Calculated properties

the aqueous conversion of [Ce(SO4)2(OH)(H2O)5]²⁻ (dodecahedral, doublet, ligand bound by 2 sulfuryl O) to [Ce(SO4)2(OH)(H2O)3]²⁻ (pentagonal bipyramidal, doublet, ligand bound by 3 sulfuryl O), balanced by liquid water; ligand, in any protonation state: sulfate | r2SCAN-D4/SMD//B3LYP-D4 with no outer waters (remark: not checked against measurements; Ce's f orbital was held fixed, which can move it by several kJ/mol) | ΔG⦵ at 25 °C -8.0 kJ/mol
a shorted capacitor of polar (Pca21) ZrO2 (001) between Cu(111) electrodes, 8 cation planes thick, fcc Cu strained to fit the film, abrupt single-domain model, polarization counted from cubic fluorite, planes counted from the interface that the polarization points away from | r2SCAN+rVV10 (remark: not checked against measurements) | average cation charge from Bader analysis in cation layer 7 2.68 e | average cation charge from Bader analysis in cation layer 8 2.49 e
otherwise H-saturated Si(001)(2×1) containing rebonded SB steps, reaction SiCl4(g) → SiCl3* + Cl* (dissociative adsorption) at the two atoms of the upper terrace's last dimer (bare Si and bare Si), 4.73 nm² slab cell | transition-state theory on rev-vdW-DF2//r2SCAN+rVV10 (remark: r2SCAN+rVV10 missed its lab check on barriers; a barrierless path may exist) | log10 k_ads→TS (k in s⁻¹) at 800 °C 10.5 | log10 k_ads→TS (k in s⁻¹) at 1000 °C 10.8
Q³ α-cristobalite SiO2(101) surface (4.9 SiOH nm⁻²), band of the skeletal bend at N bonded to two C and Mo (mixed with the skeletal bend at Mo bonded to three N and O; one mode per cell) at the reacting site after the step O-H* + Mo(NtBu)2(NMe2)2 → O-Mo(NtBu)2(NMe2)* + HNMe2, lateral cell size 1.6 nm² | r2SCAN+rVV10 (remark: the product may have lower forms) | contribution of the assigned motion to the band 33 %
Si-doped tetragonal Hf0.5Zr0.5O2 (P42/nmc) with 6.25% of the cation sites substituted, in-plane lattice fixed to the polar phase's (001) plane at -3% biaxial strain, most stable orientation of this phase, one Hf15Zr15Si2O64 special quasirandom structure | r²SCAN (remark: not checked against measurements; the tetragonal cell is distorted, and is tetragonal only on average) | average ion-clamped dielectric constant ε∞ 4.74
reaction Ti(N(CH3)2)* + H* → Ti* + HN(CH3)2* on Si-terminated C54-TiSi2(111) | optB88-vdW//rev-vdW-DF2 (remark: the same calculation in rev-vdW-DF2 missed its lab check; only an estimate, as no saddle converged) | barrier height from the separately adsorbed reactants 1.22 eV
1.0×10²¹ cm⁻³ N-doped SiC (polytype 4H, P63mc, Si-site dopant fraction 2.08%), dopants: neutral and periodic, site: hexagonal, neighbors: 4 C, lattice: undoped r2SCAN, site symmetry: 3m, SOC: off | r²SCAN (remark: not checked against measurements; another form is close in energy, and other methods may prefer it; other states lie between the host-like edges) | computed Eg between filled and empty bands (doped supercell, sampled k-points) 1.169 eV
gaseous Ru(allyl)I(CO)3, name: (allyl)tricarbonyliodoruthenium | ωB97M-V//ωB97X-D3(BJ) (remark: not checked against measurements) | vertical ionisation energy (VIE) 8.18 eV | ionization energy (adiabatic) 7.94 eV | adiabatic electron affinity EA_ad (anion undergoes rearrangement) 1.16 eV
pristine RuAl(110), C atom (in C4O4W; bonded to O and W, and to Ru of the surface) of reacted W(CO)6 (split into C4O4W (on Al and Ru) and 2 × CO (on Ru)), θ = 1.00 nm⁻² | r2SCAN on r2SCAN+rVV10 geometries (remark: other products may be lower) | ground-state Bader charge of C 0.49 e | Bader charge on core-ionised C, counting the hole's positive charge -0.18 e | number of electrons gained by the adsorbate on core-hole formation from Bader analysis, which overestimates the charge transfer 1.05
PtAl2 (space group Fm-3m), (100) surface, outer planes as cut: Al2/Pt/Al2/Pt at depths of 0.0/1.5/3.0/4.4 Å | RPBE//rev-vdW-DF2 (remark: not checked against measurements) | surface formation energy (at mid-range chemical potentials) 1.44 J m⁻²
gaseous InMe(nBu), name: butyl(methyl)indium | binary-encounter-Bethe (BEB) theory on Hartree-Fock orbitals with an ωB97M-V threshold (remark: not checked against measurements) | total electron-impact ionization cross section Q_ion(8 eV) 0.339 Å² | total electron-impact ionization cross section Q_ion(10 eV) 0.910 Å² | total electron-impact ionization cross section Q_ion(12 eV) 1.60 Å² | total electron-impact ionization cross section Q_ion(15 eV) 3.29 Å² | total electron-impact ionization cross section Q_ion(20 eV) 7.21 Å² | total electron-impact ionization cross section Q_ion(30 eV) 12.7 Å²
gaseous Sn(tBu)(NMe2)2, name: (tert-butyl)bis(dimethylamido)tin | ωB97M-V without VV10//ωB97X-D3(BJ) | electric dipole moment 0.56 D